Calculated properties

compound & system & method & remark & log10 of the net rate per site in s⁻¹, ignoring competing reactions (250 °C) & log10 of the net rate per site in s⁻¹, ignoring competing reactions (400 °C) & log10 of the net rate per site in s⁻¹, ignoring competing reactions (550 °C) \\
\hline
amorphous Al2O3 with 7.2 OH per nm² & reaction [C4H4N]* + MoCl5 → Cl* + [C4H4N]MoCl4 at a full inhibitor layer of pyrrole (bound by pyrrole + OH* → C4H4N* + H2O; 2.7 per nm²), 1.11 nm² cell, gas at 10 Pa & transition-state theory on r2SCAN+rVV10 & not checked against measurements; from a constrained structure, not a true saddle; one patch of a glass that a learned potential made; the slab has a lower form; with estimated vibrations & -5.8 & -5.1 & -4.6 \\